* CrS [P63/mmc]: r2SCAN calculated density 4.37 g/cm^3, energy relative to competing phases 27 meV per atom, cohesive energy E<sub>c</sub> 4.09 eV atom⁻¹, density of states at the Fermi energy 0.40 per eV per atom [measured: density 4.85 g/cm³ (hexagonal); CrS (phase not stated): cohesive energy 824 kJ/mol (heats of formation)]
* TaSiN<sub>3</sub> [Pc]: r2SCAN ΔH<sub>f</sub> -1.2 eV atom⁻¹
* Al<sub>2</sub>IrO<sub>6</sub> [P-31m]: r²SCAN+rVV10 (remark: the magnetic order is undecided) magnetic moment 0.0 μ_B/atom
* ZnTaN<sub>2</sub> [Immm]: r2SCAN average volume per atom 16 Å3/atom
* Sn<sub>2</sub>GeO<sub>6</sub> [P4<sub>2</sub>22]: r²SCAN+rVV10 ΔH<sub>f</sub> -1.7 eV atom⁻¹
* Ti<sub>3</sub>CoC<sub>4</sub> [Cmmm]: r2SCAN magnetic moment 0.0 μ_B/atom
* Na<sub>7</sub>NbO<sub>6</sub> [P2<sub>1</sub>3]: r2SCAN ΔH<sub>f</sub> -1.9 eV atom⁻¹
* Ta<sub>2</sub>Ni<sub>3</sub>CuGa<sub>2</sub> [Pn-3m], compare: mixture: RPBE against the same mixture relaxed again E<sub>RPBE</sub>(compound) − E<sub>RPBE</sub>(competing-phase mixture) 65 meV per atom
* Ni2TeS2 [P-1]: r²SCAN+rVV10 ΔH<sub>f</sub> -0.4 eV atom⁻¹
* Rb<sub>3</sub>LuNb<sub>2</sub>O<sub>8</sub> [P-3m1]: r2SCAN average volume per atom 18 Å3/atom
* U<sub>2</sub>Re<sub>3</sub>Si [P6<sub>3</sub>/mmc]: r2SCAN magnetic moment 0.0 μ_B/atom
* K<sub>2</sub>NiO<sub>3</sub> [C2/c]: r2SCAN average volume per atom 15 Å3/atom
* Sn<sub>5</sub>C [R-3m]: r2SCAN calculated density 5.02 g/cm^3, energy relative to competing phases 294 meV per atom, cohesive energy E<sub>c</sub> 3.69 eV atom⁻¹, density of states at the Fermi energy 0.02 per eV per atom
* B<sub>2</sub>S(100) surface [I4<sub>1</sub>/amd]: r2SCAN specific surface energy 1.8 J m-2
* Sn3S5 [Pm]: r²SCAN+rVV10 ΔH<sub>f</sub> -0.5 eV atom⁻¹
* PtAu<sub>2</sub>O<sub>5</sub> [P-1]: r2SCAN calculated density 9.62 g/cm^3, energy relative to competing phases 123 meV per atom, cohesive energy E<sub>c</sub> 3.54 eV atom⁻¹, density of states at the Fermi energy 0.28 per eV per atom
* Ti5Co2AlC5 [P4/mmm], double counting: fixed, bands: pbesol, kelvin: 600: PBEsol+DMFT at 600 K with a fixed double counting, paramagnetic DMFT spectral gap in the paramagnetic state 0.0 eV, DMFT mass renormalization 1.46, DMFT Sommerfeld coefficient per mole of formula units 15.6 mJ/(mol K²), maximum persistent local moment μ<sub>loc</sub> (one Cartesian component, paramagnetic DMFT) 0.32 μ_B, maximum DMFT instantaneous local moment √⟨m_z²⟩ 1.51 μ_B
* NaMnFeO<sub>3</sub> [P1]: r²SCAN+U calculated density 3.76 g/cm^3
* Mn<sub>2</sub>IrPd<sub>5</sub> [P4/mmm]: r2SCAN average volume per atom 15 Å3/atom
* Mg<sub>9</sub>N<sub>2</sub>Te<sub>6</sub> [Fm-3m]: r²SCAN+rVV10 calculated density 3.94 g/cm^3, cohesive energy E<sub>c</sub> 3.37 eV atom⁻¹
* Zn<sub>2</sub>P<sub>2</sub>S<sub>6</sub> [C2/m]: r²SCAN+rVV10 G 21 GPa, E-modulus 52 GPa
* Cu<sub>2</sub>CrVO<sub>4</sub> [P2/m]: r2SCAN calculated electronic band gap 0.5 eV
* FePd<sub>6</sub>Pt [Fm-3m]: r2SCAN calculated density 12.55 g/cm^3, energy relative to competing phases 38 meV per atom, cohesive energy E<sub>c</sub> 4.46 eV atom⁻¹, density of states at the Fermi energy 0.94 per eV per atom
* In<sub>2</sub>CrO<sub>3</sub> [Cm]: r²SCAN+U ΔH<sub>f</sub> -1.7 eV atom⁻¹